Calculated properties

## amorphous HfO2 with 6.7 OH per nm², reaction [CH3S]* + HfCl4 → Cl* + [CH3S]HfCl3 at a full inhibitor layer of methanethiol (bound by MeSH + OH* → CH3S* + H2O; 3.3 per nm²), less one molecule per cell,, 1.19 nm² cell, gas at 10 Pa
transition-state theory on rev-vdW-DF2//r²SCAN+rVV10 results
remark: not checked against measurements; from a constrained structure, not a true saddle; in the adsorbed product the ligand only bridges to the surface; one patch of a glass that a learned potential made; the true top may be higher; with estimated vibrations
log10 of the net rate per site in s⁻¹, ignoring competing reactions (150 °C): 2.7
log10 of the net rate per site in s⁻¹, ignoring competing reactions (250 °C): 3.9
log10 of the net rate per site in s⁻¹, ignoring competing reactions (350 °C): 3.7